r2SCAN meta-GGA predicts that a Ga atom (bonded to 4 O; 3.08 Å from the defect) at an O vacancy (charge 0; the missing O was bonded to 2 Ga and 1 Zn; nearest metals Ga at 1.2 Å, Ga at 1.6 Å, Zn at 2.5 Å, Ga at 3.1 Å and Ga at 3.3 Å) in non-crystalline Ga-Zn oxide of metal composition Ga:Zn = 5:1 (remark: such values missed their lab check; a learned potential made the glass) has a quadrupole coupling C_Q of ⁷¹Ga of -15.0 MHz and a field-gradient asymmetry η of 0.71.